- scandium aluminum indium nitride Sc$_{4}$AlInN$_{6}$ (space group C2, No. 5): PBE hole mass (harmonic mean over directions) 0.542 m_e
- NbW3 (space group Fm-3m): PBE (remark: without LO-TO splitting) top optical phonon 240 cm-1
- barium sulfide BaS (space group P6$_{3}$/mmc, No. 194), uniaxial [1-100] strain of +1.6%: GW (G0W0 from PBEsol) calculated smallest direct gap 3.702 eV; vs experiment: unstrained BaS (NaCl structure, Fm-3m): smallest direct gap = 3.94 eV (2 K, at X)
- AlGaNP (space group P3m1, No. 156), uniaxial [11-20] strain of -3%: MACE-MPA-0+D3(BJ) (machine-learned potential) energy relative to the unstrained cell 4.614 meV/atom, uniaxial stress, positive in tension -3.206 GPa
- gallium aluminum oxide GaAl$_{3}$O$_{6}$ (space group R-3, No. 148), R-3 atomic arrangement with 12% mixed pairs: PBEsol density 4.626 g/cm³, mean distance to the nearest neighbour 1.869 Å, lattice constant a 4.830 Å, lattice constant c 26.29 Å
- SnSi4C5 (space group Imm2), +0.5% biaxial strain in the (001) plane: GFN1-xTB (tight binding) energy relative to the unstrained cell 0.595 meV/atom, mean in-plane stress, positive in tension 1.633 GPa
- cadmium mercury sulfide CdHgS$_{2}$ (space group Pmn2$_{1}$, No. 31): PBE lowest optical phonon at the zone centre (negative if imaginary) 24.78 cm⁻¹
- BP, sheet: PBEsol mean in-plane Young's modulus of the sheet 136.2 N/m